Simulation summary

MgHf2Ir2 (space group P4/mbm) was studied in r²SCAN, where its absorption of a small sphere in water (400 to 700 nm) equals 13 μm²/μm³ and its absorption of a small sphere in water (700 to 1350 nm) equals 7.9 μm²/μm³.

Within r²SCAN, O6 Pu1 Rb2 Sr1 (space group Fm-3m) is found to have a nearest neighbours (Pu–O) of 1.96 Å, a nearest neighbours (Sr–O) of 2.47 Å and a nearest neighbours (Rb–O) of 3.14 Å.

PbTiO3 (space group R-3) was studied in r²SCAN, where its mean electron mass equals 1.10 electron masses.

C6H8Ag5N3O11S2 (space group C2/m) was studied in r²SCAN+rVV10, where its nearest neighbours (N–H) equals 1.02 Å, its nearest neighbours (C–H) equals 1.08 Å, its nearest neighbours (O–N) equals 1.24 Å, its nearest neighbours (C–O) equals 1.29 Å, its nearest neighbours (C–C) equals 1.38 Å and its nearest neighbours (O–S) equals 1.46 Å.

Au5 Sb1 (space group P4/mmm) was studied in r²SCAN, where its interband ε2 (0.5 eV) equals 61, its interband ε2 (0.75 eV) equals 77, its interband ε2 (1 eV) equals 66, its interband ε2 (1.25 eV) equals 45, its interband ε2 (1.5 eV) equals 29 and its interband ε2 (2 eV) equals 22.

Sc3RhPd2Sn3 (space group P-62m) was studied in r²SCAN, where its nearest neighbours (Rh–Sn) equals 2.70 Å, its nearest neighbours (Pd–Sn) equals 2.76 Å and its nearest neighbours (Sc–Pd) equals 2.91 Å.

Within r²SCAN, Bi1 Nb2 Pd9 (space group P4/mmm) is found to have a colour CIELAB (L*) of 82, a colour CIELAB (a*) of 1, a colour CIELAB (b*) of 2 and a colour CIELAB (C*) of 2.

Au1 Co1 Zr2 (space group P4/mmm) was studied in r²SCAN, where its interband ε2 (3 eV) equals 13 and its interband ε2 (5 eV) equals 10.

Within r²SCAN+U+rVV10, Co1 O8 S2 (space group C2/m) is found to have an energy above hull of 150 meV/atom and a density of 3.12 g/cm³.

Cr1 Cu1 Mg30 O32 (space group P4/mmm) was studied in r²SCAN+U, where its volume equals 9.3 Å³ per atom.

Within r²SCAN+rVV10, C10H10ClN3O2S (space group Cc) is found to have a mean electron mass of 11.00 electron masses.

MgAtBr (space group C2/m) was studied in r²SCAN+rVV10, where its nearest neighbours (Mg–Br) equals 2.67 Å and its nearest neighbours (Mg–At) equals 2.99 Å.

Within r²SCAN shifted to the HSE06 gap, O6 Te1 Yb2 (space group P321) is found to have a refractive index at 589 nm (across c) of 1.83 and a refractive index at 589 nm (along c) of 1.81.

Within r²SCAN, YZrPd4Al2 (space group P-6m2) is found to have a field gradient Vzz (Y) of -5.85 ×10²¹ V/m², a field gradient's asymmetry (Y) of 0.00, a field gradient Vzz (Zr) of -7.02 ×10²¹ V/m², a field gradient's asymmetry (Zr) of 0.00, a quadrupole coupling size (Zr) of 29.9 MHz and a highest NQR line (Zr) of 8.96 MHz.

Br5 Ca1 Cd1 K1 (space group C2/c) was studied in r²SCAN+rVV10, where its distance to the next valence band equals 0.02 eV.

Cl6 Er1 In2 Li1 (space group P21/c) was studied in r²SCAN+rVV10 shifted to the HSE06 gap, where its refractive index at 589 nm (along b) equals 2.04, its refractive index at 589 nm (perpendicular to the bc plane) equals 2.05 and its refractive index at 589 nm (along c) equals 2.05.

Al2 Ca1 Y2 (space group P4/mbm) was studied in r²SCAN, where its interband ε2 (3 eV) equals 6.6 and its interband ε2 (5 eV) equals 6.4.

Within r²SCAN+rVV10, Br8 Cs1 H2 Re1 (space group C2/m) is found to have a magnetisation of 0.065 T and a spin polarisation at Fermi level of 100 %.

Within r²SCAN, ordered RuGa0.5Al0.5 (space group Fm-3m) is found to have a states at the Fermi level per eV per atom of its element (Ru 4d) of 1.43, a states at the Fermi level per eV per atom of its element (Ga 4s) of 0.010, a states at the Fermi level per eV per atom of its element (Ga 4p) of 0.15 and a states at the Fermi level per eV per atom of its element (Al 3p) of 0.14.

Ge2 In1 Te3 Y6 (space group C2/m) was studied in r²SCAN+rVV10, where its interband ε2 (0.5 eV) equals 26, its interband ε2 (0.75 eV) equals 18, its interband ε2 (1 eV) equals 16, its interband ε2 (1.25 eV) equals 14, its interband ε2 (1.5 eV) equals 12 and its interband ε2 (2 eV) equals 9.3.

V4SnC2Se (space group P-6m2) was studied in r²SCAN, where its nearest neighbours (V–C) equals 2.05 Å, its nearest neighbours (V–Se) equals 2.56 Å and its nearest neighbours (V–Sn) equals 2.90 Å.

Ti1 W1 (space group Fd-3m) was studied in r²SCAN, where its volume equals 16.1 Å³ per atom.

Cs2USe3 (space group C2/m) was studied in r²SCAN+rVV10, where its energy above hull equals 0.0 meV/atom, its cohesive energy equals 4.17 eV/atom, its density equals 5.67 g/cm³ and its formation energy with spin-orbit coupling equals -1.560 eV/atom.

Mg1 Pd4 Sr2 Zn3 (space group P-4m2) was studied in r²SCAN, where its states at the Fermi level equals 0.34 per eV per atom.